{"compound": "rhombohedral TiSn₃S₇Se", "space_group": "R3m", "system": "I substitutional on S (site 3 of 3), substitution level 1/14", "method": "r2SCAN meta-GGA", "lattice constant a [Å]": 7.560, "lattice constant c [Å]": 17.59, "mean distance from the doped site to its 3 nearest neighbours [Å]": 2.998, "change in volume per atom [%]": 3.589}
{"compound": "(0 0 1) tetragonal BaIr₄Si₄ surface", "space_group": "I4/m", "system": "6.1 Å thick film", "method": "SevenNet-l3i5 (machine-learned potential)", "surface energy [J/m²]": 1.27}
{"compound": "orthorhombic K₇TaAs₄", "space_group": "Pmn2₁", "system": "neutral missing As atom (8-fold site), 24-atom supercell", "method": "DFT (PBEsol)", "net spin moment of the cell [μB]": 1, "largest spin moment on one atom [μB]": 0.193}
{"compound": "(101̄0) hexagonal TlCoCl₃ surface", "space_group": "P6₃/mmc", "system": "11.7 Å thick film", "method": "HSE06 hybrid DFT", "net moment [μB per atom]": 0.60}
{"compound": "BaAuGa₂", "system": "(001) slab, ~14 Å thick, indexed on the ordered crystal's axes", "method": "MS-B86bl", "work function [eV]": 3.11}
{"compound": "AuCuIn4", "space_group": "P4/mmm", "method": "r2SCAN+D4", "density of states within about 0.2 eV of the Fermi level [states/eV per atom]": 0.322}
{"compound": "tetragonal LaRhSi₃", "space_group": "I4mm", "system": "neutral missing La atom, 25-atom supercell", "method": "r2SCAN meta-GGA", "mean outward shift of the defect site's first shell of neighbours [Å]": -0.066, "largest shift of a host atom [Å]": 0.137}
{"compound": "Y6In2CO", "space_group": "Fm-3m", "method": "AM05", "density of states within about 0.4 eV of the Fermi level [states/eV per atom]": 0.409}